First-principles data

[LDA] tetragonal ordered Sc0.75In0.25N [P4/mmm, tetragonal], +1.5% uniaxial strain along [001]: total energy per atom referenced to zero strain = 2.407 meV per atom, σ (uniaxial, tension positive) = 4.457 GPa
[PBEsol] zinc-blende AlAs [F-43m], -1.5% biaxial strain in the (001) plane: total energy per atom referenced to zero strain = 3.633 meV per atom, ⟨σ∥⟩ (tension positive) = -1.690 GPa
[PBEsol] post-perovskite magnesium metagermanate [Cmcm, orthorhombic], +0.5% biaxial strain in the (100) plane: total energy per atom referenced to zero strain = 0.623 meV per atom, ⟨σ∥⟩ (tension positive) = 2.153 GPa
[r2SCAN+D4] beta-gallium mononitride, +2.4% biaxial strain in the (110) plane: total energy per atom referenced to zero strain = 17.07 meV per atom, ⟨σ∥⟩ (tension positive) = 9.829 GPa
[PBEsol] A-type yttrium sesquioxide, +0.75% uniaxial strain along [1-100]: total energy per atom referenced to zero strain = 0.162 meV per atom, σ (uniaxial, tension positive) = 0.585 GPa
[PBEsol] arsenopyrite-type iridium dinitride, -2.4% uniaxial strain along [010]: total energy per atom referenced to zero strain = 14.74 meV per atom, σ (uniaxial, tension positive) = -22.28 GPa
[MACE-MPA-0+D3(BJ) (machine-learned potential)] rhombohedral Sb4Se3 [R-3m, rhombohedral], -1% uniaxial strain along [1-100]: total energy per atom referenced to zero strain = 0.295 meV per atom, σ (uniaxial, tension positive) = -0.347 GPa
[PBEsol] trigonal CsTiO6I [P312, trigonal], -2% biaxial strain in the (0001) plane: total energy per atom referenced to zero strain = 9.033 meV per atom, ⟨σ∥⟩ (tension positive) = -4.241 GPa